| Crystal | System | Method | Remark | Initial-state O 1s binding-energy shift (relative to its element's mean in the defect-free film) [eV] | Initial-state O 1s binding-energy shift (relative to the same atom without the defect) [eV] |
|---|---|---|---|---|---|
| a-InGaZnO4 (low density, 5.24 g/cc) | O atom (neighbours Ga at 1.85 Å (which has 4 O), Zn at 1.93 Å (4 O), In at 2.17 Å (6 O); 3.27 Å from the defect) at an O vacancy (charge 0; the missing O was bonded to 1 Ga and 2 Zn; nearest metals Ga at 1.6 Å, Zn at 1.7 Å, Zn at 2.1 Å, Zn at 2.9 Å and Ga at 3.0 Å) | r2SCAN | not checked against measurements; a learned potential made the glass; includes a lasting rearrangement of the glass; with the core hole its sign may differ | -0.07 | 0.39 |